Calculated properties

crystal	space group	case	method	remark	result
ordered Sn0.125Si0.875	#115	+0.5% biaxial strain in the (001) plane	DFT (PBEsol)	-	average volume per atom 21.7 Å³/atom
AgBr4Fr2I2Lu	#139	-	OFR2	-	directionally averaged hole effective mass (harmonic mean) 0.562 mₑ
Ge2SeTe3Y6	#5	-	DFT (LDA)	-	density of states within about 0.4 eV of the Fermi energy 0.341 states/eV per atom
Ba2Bi2O2Te3	#12	-	TPSS	-	calculated energy gap 1.28 eV
CHfN2Zr2	#44	-	DFT (PBEsol)	-	electron-phonon resistivity at 300 K 12.2 uOhm cm
Pt2Te	#194	+4.5% uniaxial strain along [1-100], other dimensions held	DFT (r2SCAN)	without LO-TO splitting	highest-frequency Γ mode without LO–TO splitting 147 cm-1
tungstenite (tungsten disulfide)	#194	+1% uniaxial strain along [1-100]	GFN1-xTB (tight binding)	doubtful: it relaxed to a cell whose proportions differ from the given one's by over 8%	strain energy 1.015 meV per atom; σ (uniaxial, tension positive) 1.873 GPa
Br5IInRb2Sc	#1	-	DFT (PBEsol)	-	bulk modulus K 16 GPa
CLu2N2O2	#194	-	DFT (PBEsol)	-	calculated min. direct gap 3.747 eV
MgNbZn2	#225	-	BEEF-vdW	without LO-TO splitting	highest-frequency Γ mode without LO–TO splitting 251 cm-1
Au4Al3	I4/mmm	+3.6% shear strain between [110] and [001]	EAM (force field)	doubtful: it relaxed to a cell whose proportions differ from the given one's by over 8%; without LO-TO splitting	highest-frequency Γ mode without LO–TO splitting 225 cm-1
FeNiRh	#107	-	DFT (PBEsol)	-	average volume per atom 11.8 Å³/atom
InAlTe3	C2/m	-	r2SCAN+D3(BJ)	-	mean radius of the first coordination shell around the tellurium site 2.797 Å
AlCuRh2	#225	-	r2SCAN+SOC	-	calculated energy gap 0.00 eV
MgSe6Sr5	#12	-	r2SCAN+D4	doubtful	CBM effective mass 0.41 mₑ
ordered GaSe0.5S0.5	#10	-	DFT (LDA)	-	formation energy -0.66 eV/atom
Ag4In2Sc5Ti	#139	-	SevenNet-0 (machine-learned potential)	doubtful: it relaxed to a cell whose proportions differ from the given one's by over 8%	formation energy -0.31 eV/atom
ordered Mg0.5Zn1.5Cu	#191	-	DFT (PBEsol)	-	average volume per atom 14.6 Å³/atom
Mg5Zn	#155	-	DFT (PBEsol)	-	ab-plane electron-phonon resistivity at 300 K 7.966 uOhm cm; phonon-limited resistivity along the c axis at 300 K 5.989 uOhm cm; total EPC strength λ 0.307; electron mean free path λ (300 K) 16.90 nm
Al2In4P3Sb3	#156	+1.6% uniaxial strain along [11-20]	MACE-MPA-0 (machine-learned potential)	-	lowest ω_opt(Γ) (< 0 if imaginary) 25.80 cm-1
YAg2Zn2	I4/mmm	-	WC	-	average volume per atom 18.7 Å³/atom
AlMo3TaW3	#146	-	PET-OMAD-S (machine-learned potential)	-	lowest ω_opt(Γ) (< 0 if imaginary) 106.3 cm-1
BaRhO6I	P312	+6.75% shear strain between [11-20] and [0001]	DFT (LDA)	-	calculated min. direct gap 1.642 eV
Mg2RuGa3	R-3m	-	hybrid DFT (HSE06)	-	formation energy -0.36 eV/atom